Calculated properties

| compound | method | remark | result |
|---|---|---|---|
| single antimony solute atom on a substitutional site 2.3 Å below the (10-11) surface of ruthenium | r2SCAN+rVV10 on rescaled rev-vdW-DF2 geometries | the same calculation in rev-vdW-DF2 missed its lab check on pure metals | reaction energy of Sb-for-Ru substitution by SbH3 gas, with 3/2 H2(g) and solid Ru as by-products -0.31 eV; impurity segregation energy, E(this site) − E(same site type 4.4 Å deep) 0.23 eV |
| single zirconium solute atom on a substitutional site 1.2 Å below the (110) surface of copper | r2SCAN+rVV10 on rescaled rev-vdW-DF2 geometries | the same calculation in rev-vdW-DF2 missed its lab check on pure metals | substitutional formation energy E_form (Zr supplied by solid zirconium, Cu removed to solid copper) 0.22 eV; impurity segregation energy, E(this site) − E(same site type 3.7 Å deep) -0.44 eV |